| crystal | symmetry | case | method | energy relative to the unstrained cell [meV/atom] | uniaxial stress, positive in tension [GPa] |
|---|---|---|---|---|---|
| scandium aluminum nitride Sc2AlN3 | #164 | ε = +2% along [11-20], all other strain components zero | PBEsol | 5.320 | 8.438 |